## Tl2Nb4O11 in C2, #5, (100) face, against: water
r2SCAN+rVV10 results
E_vac − E_VBM (semilocal DFT): 6.01 eV
electron affinity at the semilocal level: 3.76 eV

## Cu6Ni2O7 in Fm-3m, #225
r2SCAN results
computed energy gap: 0.00 eV